DFT results

Task: estimate the r2SCAN meta-GGA result for CaNiSn₃ (I4mm).
Answer: calculated E_gap 0.00 eV

Task: estimate the DD-r²SCANH with spin-orbit coupling result for Sr₃In₂P₄ (Pnnm).
Answer: calculated E_gap 1.52 eV

Q: What does HSE06 hybrid DFT give for CaAsP₂ (P-1)?
A: The calculated E_gap is 0.44 eV.

Q: What does r2SCAN meta-GGA give for Pd₁₃Se₂ (P-1)?
A: The calculated E_gap is 0.00 eV.